First-principles data

HSE06 ΔSCF on r²SCAN+rVV10 geometries predicts that an N atom (in C9H24HfN3; bonded to 2 C and Hf) of the adsorbed product of the step Hf(NEtMe)4 → Hf(NEtMe)3* + NEtMe* on clean (0001)-oriented α-Al2O3 surface (areal coverage of 0.73 per square nanometer) (remark: its lab check passed, but had no case like this; the product may have lower forms) has a core-level N 1s binding energy (from the vacuum level of the adsorbate-free surface, calibrated to one measured line) of 402.65 eV.
PBEsol ΔSCF on r²SCAN+rVV10 geometries predicts that a surface N atom (bonded to H and Si, and to Hf of the adsorbate; 0.4 Å below the adsorbate-free surface's top heavy atom) beside the adsorbed product of the step N-H* + HfCl4 → N-HfCl3* + HCl on (101)-oriented α-cristobalite SiO2 with 4.9 × 10¹⁴ surface NH2 groups/cm² (areal coverage of 0.61 per square nanometer) (remark: its lab check passed, but had no case like this; one of several forms of this termination; the surface is metastable, as it has a lower form; the product may have lower forms) has a core-level N 1s binding energy (from the vacuum level of the adsorbate-free surface, calibrated to one measured line) of 401.51 eV.
PBEsol ΔSCF on r²SCAN+rVV10 geometries predicts that a surface N atom (bonded to 5 Ta; level with the surface's top heavy atom; one of 4 alike) of bare cubic TaN(100), distorted (remark: its lab check passed, but had no case like this; the thin slab distorts; the surface is metastable, as it has a lower form; the slab is probably too thin, so it may be 0.4 eV off) has a core-level N 1s binding energy (from the Fermi level, calibrated to one measured line) of 397.86 eV and a core-level N 1s binding-energy shift (relative to the substrate's own line) of -0.78 eV.
r²SCAN ΔSCF on r²SCAN+rVV10 geometries predicts that an N atom (in C6H18HfN3; bonded to 2 C and Hf; one of 2 alike) of the adsorbed product of the step Hf(NMe2)4 → Hf(NMe2)3* + NMe2* on clean (111) surface of aluminum (areal coverage of 0.91 per square nanometer) (remark: its lab check passed, but had no case like this; the product may have lower forms; the hole is probably overscreened in this small cell) has a core-level N 1s binding energy (from the Fermi level, calibrated to one measured line) of 398.24 eV.
RPBE ΔSCF on r²SCAN+rVV10 geometries gives an N atom (bonded to 2 C and Si; one of 3 alike) of intact adsorbed SiH(NMe2)3 on Ir(111) surface with a 1/4 ML (2×2) oxygen overlayer in fcc hollow sites (areal coverage of 0.98 per square nanometer) (remark: its lab check passed, but had no case like this; at best metastable, as a reacted form is lower) a core-level N 1s binding energy (from the Fermi level, calibrated to one measured line) of 398.58 eV.
r²SCAN ΔSCF on r²SCAN+rVV10 geometries predicts that an N atom (in C4H14N3Ti; bonded to 2 H and Ti; donating an H bond to N) of the adsorbed product of the step N-Ti(NMe2)3* + NH3 → N-Ti(NH2)(NMe2)2* + HNMe2 (earlier: Ti(NMe2)4 binds at N-H and loses NMe2 as HNMe2) on β-Si3N4(0001) slab terminated by 6.0 NH2 and 6.0 NH per square nanometer of surface (areal coverage of 0.67 per square nanometer) (remark: its lab check passed, but had no case like this; the product may have lower forms) has a core-level N 1s binding energy (from the vacuum level of the adsorbate-free surface, calibrated to one measured line) of 401.62 eV, a core-level N 1s binding-energy shift (relative to the substrate's own line) of 1.20 eV, an initial-state part of the N 1s shift (relative to the substrate's own line) of 0.75 eV and a final-state (screening) part of the N 1s shift (relative to the substrate's own line) of 0.45 eV.
RPBE ΔSCF on r²SCAN+rVV10 geometries predicts that an N atom (bonded to 2 C and Ta, and to Ti of the surface; one of 3 alike) of intact adsorbed Ta(NMe2)5 on bare TiN(100) (coverage 0.86 per nm²) (remark: its lab check passed, but had no case like this) has a core-level N 1s binding energy (from the Fermi level, calibrated to one measured line) of 398.86 eV and a core-level N 1s binding-energy shift (relative to the substrate's own line) of 1.64 eV.
PBEsol ΔSCF on r²SCAN+rVV10 geometries predicts that GaN(0001), with three Cl for every four top Ga atoms (remark: its lab check passed, but had no case like this; the slab has an unscreened polarization field) has a core-level N 1s binding energy (interior line, about 6 Å deep, from the vacuum level, calibrated to one measured line) of 403.62 eV.
r²SCAN ΔSCF on HSE06 geometries gives an added N atom (bonded to 1 Si at 1.69 Å, 1 Ga at 1.90 Å and 1 In at 2.09 Å; 0.9 Å into the amorphous InGaZnO4 from the interface) at an O vacancy with added N (charge -1; 0.9 Å into the amorphous InGaZnO4 from the interface) in a stack of amorphous SiO2 on amorphous InGaZnO4 (remark: atoms' shifts narrowly missed their lab check; one small model of the interface) a core-level N 1s binding energy (from the valence band maximum of amorphous InGaZnO4, calibrated to one measured line) of 393.79 eV.
PBEsol ΔSCF on r²SCAN+rVV10 geometries predicts that an N atom (in C9H17N2Zr; bonded to 2 C and Zr; accepting an H bond from O; one of 2 alike) of the adsorbed product of the step O-H* + ZrCp(NMe2)3 → O-Zr(C5H5)(NMe2)2* + HNMe2 on hydroxylated hexagonal La2O3(0001), with 10.0 OH per nm² (coverage 0.83 per nm²) (remark: its lab check passed, but had no case like this; one of several forms of this termination; the surface is metastable, as it has a lower form; the product may have lower forms; a little less sure, as it converged slowly) has a core-level N 1s binding energy (from the vacuum level of the adsorbate-free surface, calibrated to one measured line) of 401.25 eV.
HSE06 ΔSCF predicts that an N atom (bonded to 3 Si at 1.74 to 1.76 Å; 0.9 Å into the 4H-SiC from the interface) in a stack of SiO2/4H-SiC(11-20) system with nitrogen incorporation (remark: atoms' shifts narrowly missed their lab check; one small model of the interface) has a core-level N 1s binding energy (from the valence band maximum of 4H-SiC, calibrated to one measured line) of 396.04 eV.
RPBE ΔSCF on r²SCAN+rVV10 geometries gives an N atom (in C4H12N2Si; bonded to 2 C and Si, and to Rh of the surface) of reacted SiH2(NMe2)2 (split into C4H12N2Si (on Rh) and 2 × H (on Rh)) on clean (111) surface of rhodium (areal coverage of 1.01 per square nanometer) (remark: its lab check passed, but had no case like this; other products may be lower) a core-level N 1s binding energy (from the Fermi level, calibrated to one measured line) of 398.91 eV.